formula & method & remark & reaction energy without zero-point or thermal corrections [eV] & free energy change of the reaction at 200 °C, 1 bar of each gas [eV] & free energy change of the reaction at 300 °C, 1 bar of each gas [eV] & free energy change of the reaction at 400 °C, 1 bar of each gas [eV] \\
\hline
reaction Ti(C6H6)2(g) + Si2H6(g) → TiSi2(s) + C6H6(g) + 3 C2H2(g) + 3 H2(g) & rev-vdW-DF2 & this method missed its lab check, putting depositions too far uphill & 5.08 & 1.43 & 0.74 & 0.05 \\